First-principles data

Crystal; Symmetry; System; Functional; Remark; Result
HfO4W; P21, No. 4; -; MACE-MPA-0 (machine-learned potential); -; volume 12 Å³/atom
ordered AlP0.5As0.5; P-4m2, No. 115; -; GGA-PBEsol; -; calculated energy gap 1.1 eV
ordered GaTe0.5Se0.5; -; two-dimensional (2D) nanosheet, double layer, interlayer rotation 180°, Se at the Ga top site; HSE06@PBE; doubtful; valence band maximum below the vacuum level 5.2 eV
ordered Mo0.5W0.5O3; R-3m, No. 166; (2,2) superlattice; GGA-PBE; doubtful: the gap is so narrow that the bands may be inverted; mh* (harmonic average over directions) 1.740 m₀
AlGaInP3; Pc, No. 7; (2,2) superlattice; MACE-MPA-0 (machine-learned potential); -; E_form -0.4 eV atom⁻¹
ordered Ba0.5Sr0.5Hf0.5Zr0.5O3; F-43m, No. 216; (1,1) superlattice; GGA-PBEsol; -; "crystallographic density Dx 6.888 g/cm^3; mean NN distance 2.238 angstrom; lattice constant a 8.289 angstrom; average nearest-neighbor distance around Hf (CN = 6) 2.062 angstrom; average nearest-neighbor distance around Zr (CN = 6) 2.082 angstrom"
Fe2Ni4PdPt; Pmm2, No. 25; (1,1) superlattice; LAK; -; "N(E) within ~0.4 eV of EF 0.552 states/eV per atom; spin polarisation in the vicinity of the Fermi level -58.87 %; largest single-site spin moment (m_max) 3.384 Bohr magnetons"
GeNiPtRu2Si3; Pm, No. 6; (1,1) superlattice; GGA-PBE; -; volume 14 Å³/atom
In2AlGaP4; P-4m2; 2 + 2 superlattice; GGA-PBEsol; -; CBM effective mass 0.12 m₀
AuInSe2; -; sheet, two layers, parallel, Au over Se; PBE+D3; doubtful; E_vac − EF 4.2 eV
NiPtSe2; -; two-dimensional (2D) nanosheet, double layer, interlayer rotation 180°, Se at the Pt top site; optB88-vdW; doubtful; E_vac − EF 5.1 eV
Ge2NiPtZr2; P-4m2, No. 115; (3,3) superlattice; GGA-PBEsol; -; volume 18 Å³/atom